{"compound": "ScBiTe3", "space_group": "#160", "method": "the RPA on parting layers (on PBEsol's orbitals, with r2SCAN+rVV10's spacing and relaxation)", "exfoliation energy in the random phase approximation [meV/Å²]": 20.3}
{"compound": "Tc2TiSb", "space_group": "#225", "system": "(100)-oriented surface", "method": "r2SCAN+rVV10", "surface formation energy [J/m²]": 2.6}
{"compound": "β-PbTeO3", "method": "HSE06+D3", "magnetization M [μB/atom]": 0.0}
{"compound": "Pd3Li5", "space_group": "#65", "method": "DFT-r2SCAN", "theoretical density [g/cm3]": 5.45, "decomposition energy (negative if stable) [meV atom⁻¹]": 20, "cohesive energy per atom [eV/atom]": 2.87, "density of states at the Fermi level [per eV per atom]": 0.22}
{"compound": "orthorhombic Sr2Ge", "space_group": "Pnma", "system": "(010) surface", "method": "DD-RSH-CAM, as a correction to r2SCAN", "depth of the valence band maximum below the vacuum level from DD-RSH-CAM [eV]": 2.94, "DD-RSH-CAM electron affinity [eV]": 2.19}
{"compound": "Al7C3N3", "space_group": "P63mc", "system": "interstitial S", "method": "DFT-r2SCAN", "remark": "with one N atom pushed out of its site", "excess volume of the cell with one added S atom over the pristine cell [Å3]": 14.2}
{"compound": "Ti4RuHg", "space_group": "P4/mmm", "method": "DFT-r2SCAN", "elongation of the equilibrium crystal shape": 1, "degree of flatness of the equilibrium particle shape": 1.26, "surface area fraction of the dominant form on the equilibrium crystal shape [%]": 24.7, "Wulff-averaged surface energy [J/m²]": 1.83, "5 nm particle formation energy [eV/atom]": -0.099, "equilibrium crystal shape (ECS) sphericity Ψ": 0.94}
{"compound": "OsCaO3", "space_group": "#62", "method": "DFT-r2SCAN", "remark": "the magnetic order is undecided", "site magnetic moment (max.) [μB]": 0.94, "magnetic polarization J [T]": 0.00, "abs((N_↑ − N_↓)/(N_↑ + N_↓)) at EF [%]": 0.00, "lowest energy among non-FM spin configurations, referenced to FM [meV per magnetic atom]": -3}
{"compound": "CdAlSbTe", "space_group": "Pmn21", "method": "DFT-r2SCAN", "E_f [eV/atom]": -0.4}
{"compound": "Ni12Co17", "space_group": "#217", "method": "DFT-r2SCAN", "theoretical density [g/cm3]": 9.01, "decomposition energy (negative if stable) [meV atom⁻¹]": 100, "cohesive energy per atom [eV/atom]": 4.62, "density of states at the Fermi level [per eV per atom]": 0.87}
{"compound": "HgCa3", "space_group": "#62", "method": "r2SCAN+rVV10", "volume [Å³/atom]": 35}
{"compound": "CuNi2Li5N3", "space_group": "#38", "method": "DFT-r2SCAN", "elongation of the equilibrium crystal shape": 3.31, "degree of flatness of the equilibrium particle shape": 1.007, "Wulff-averaged surface energy [J/m²]": 0.71, "5 nm particle formation energy [eV/atom]": -0.292}
{"compound": "Ag5Mg2Li2", "space_group": "#2", "system": "(010)-oriented surface", "method": "DFT-r2SCAN", "surface formation energy [J/m²]": 0.8}
{"compound": "Zr5Ge4", "space_group": "P63/mcm", "system": "(11-21) surface", "method": "DFT-r2SCAN", "surface formation energy [J/m²]": 1.8}
{"compound": "BiSnPt2Ba", "space_group": "#11", "method": "DFT-r2SCAN", "E_f [eV/atom]": -0.8}
{"compound": "ordered Mg0.875Cd0.125GeAs1.5P0.5", "space_group": "#1", "method": "r2SCANh", "volume [Å³/atom]": 24}